Simulation summary

At the PET-OMat-S (machine-learned potential) level, a neutral V_Ge center in YNi₂GeP (I4mm, no. 107) (25-atom host supercell, chemical potentials taken from the elemental phases) shows a ΔEf of 1.86 eV.
According to r2SCAN, a neutral In-on-Ga antisite (site 3 of 3) in InGaAsSb (Pmm2) (24-atom cell, from the pure elements) has a ΔEf of 0.01 eV.
At the GAM level, a neutral V_Si center (site 9 of 9) in SnSi₃ (Pm, no. 6) (Si-rich limit, 24-atom supercell) (remark: doubtful: it includes the strain energy of another functional's geometry) shows a ΔEf of 0.45 eV.
According to MACE-MPA-0 (machine-learned potential), a neutral V_Sc center (site 1 of 3) in Sc₂S₃ (R-3, no. 148) (S-rich limit, 30-atom supercell) has a ΔEf of 2.50 eV.
At the r2SCAN+rVV10 level, a neutral V_O center (3-fold site) in LaBi₂AlO₆ (R3, no. 146) (30-atom host supercell, chemical potentials taken from the elemental phases) shows a ΔEf of 3.84 eV.
According to r2SCAN+SOC, a neutral Ta_Ti center (next to 6 Ta, 4 Ti and 4 W) in Ti₅Ta₅W₂ (C2/m, no. 12) (36-atom host supercell, chemical potentials taken from the elemental phases) (remark: doubtful: it includes the strain energy of another functional's geometry) has a ΔEf of -0.15 eV.
According to HSE06, a neutral Mg interstitial in RbMg4Bi3 (P4/mmm) (32-atom cell, from the pure elements) (remark: doubtful: it includes the strain energy of another functional's geometry) has a ΔEf of 1.52 eV.
According to PBEsol+D3(BJ), a neutral V_Ge center (next to 1 Si and 3 Sn) in SnSiGe₂ (P3m1, no. 156) (32-atom host supercell, chemical potentials taken from the elemental phases) (remark: doubtful) has a ΔEf of 1.14 eV.
According to optB88-vdW, a neutral Sn-on-Ge antisite (site 8 of 8) in SnGe4Si (Cm) (36-atom cell, from the pure elements) (remark: doubtful: it includes the strain energy of another functional's geometry) has a ΔEf of 0.35 eV.
At the PBEsol+D3 level, a neutral C_Ge center (site 2 of 7) in Ge₇C (Imm2, no. 44) (C-rich limit, 32-atom supercell) (remark: doubtful: it includes the strain energy of another functional's geometry) shows a ΔEf of 2.66 eV.
According to HSE06, a neutral Ti vacancy (4-fold site) in Ti4GaC2 (Cmcm) (42-atom cell, from the pure elements) (remark: doubtful: it includes the strain energy of another functional's geometry) has a ΔEf of 6.75 eV.
According to SCAN+rVV10, a neutral V_C center (site 3 of 3) in Sn₃Si₄C₃ (P1, no. 1) (30-atom host supercell, chemical potentials taken from the elemental phases) (remark: doubtful: it includes the strain energy of another functional's geometry) has a ΔEf of -2.18 eV.
According to PET-OMat-S (machine-learned potential), a neutral V_Sc center (14-fold site) in Sc₉Al₃N₂ (P-3m1, no. 164) (28-atom host supercell, chemical potentials taken from the elemental phases) has a ΔEf of 2.58 eV.
At the TM level, a neutral Sn-on-Si antisite (site 4 of 5) in Sn7Si5 (Pm) (24-atom cell, Si-rich) (remark: doubtful: it includes the strain energy of another functional's geometry) shows a ΔEf of -0.47 eV.
At the BEEF-vdW level, a neutral Oᵢ center in VMo₅Ge₂ (P-4m2, no. 115) (32-atom host supercell, chemical potentials taken from the elemental phases) (remark: doubtful: it includes the strain energy of another functional's geometry) shows a ΔEf of 1.32 eV.
At the HSE06 level, a neutral V_Au center in SrAuBi (P6₃/mmc, no. 194) (24-atom host supercell, chemical potentials taken from the elemental phases) (remark: doubtful: it includes the strain energy of another functional's geometry) shows a ΔEf of 0.49 eV.
According to r2SCAN, a neutral V_Au center in Mg₃Au₂Zn₂ (Cmmm, no. 65) (28-atom host supercell, chemical potentials taken from the elemental phases) has a ΔEf of 1.57 eV.
According to LDA, a neutral V_Co center (9-fold site) in Sc₃Co₂In₄ (P-6, no. 174) (27-atom host supercell, chemical potentials taken from the elemental phases) (remark: doubtful: it includes the strain energy of another functional's geometry) has a ΔEf of 1.40 eV.
According to PBEsol, a neutral V_Fe center in LaFeCoB₂ (I-4m2, no. 119) (25-atom host supercell, chemical potentials taken from the elemental phases) has a ΔEf of 3.20 eV.
At the PBEsol level, a neutral Si_Ga center in PtGaSi (P4/nmm, no. 129) (24-atom host supercell, chemical potentials taken from the elemental phases) shows a ΔEf of 0.10 eV.
According to rev-vdW-DF2, a neutral V_Hf center in HfCrAlC (P-6m2, no. 187) (32-atom host supercell, chemical potentials taken from the elemental phases) (remark: doubtful: it includes the strain energy of another functional's geometry) has a ΔEf of 4.24 eV.
According to HSE06+D3(BJ), a neutral S_Te center (next to 1 S, 3 Sb and 2 Te) in InSb₃S₂Te₄ (P1, no. 1) (30-atom host supercell, chemical potentials taken from the elemental phases) (remark: doubtful: it includes the strain energy of another functional's geometry) has a ΔEf of -0.29 eV.
According to PBEsol, a neutral Fe_Ga center in FeGaAl (I4mm, no. 107) (27-atom host supercell, chemical potentials taken from the elemental phases) (remark: doubtful) has a ΔEf of 0.83 eV.
At the r2SCAN+SOC level, a neutral Pd-on-Y antisite (18-fold site) in YPd3AuB (P-31m) (36-atom cell, from the pure elements) (remark: doubtful: it includes the strain energy of another functional's geometry) shows a ΔEf of 2.46 eV.